formula & symmetry & case & functional & volume [Å³ per atom] \\
\hline
PtCuSn2 & P-3m1 & +1% biaxial strain in the (0001) plane & WC & 19.8 \\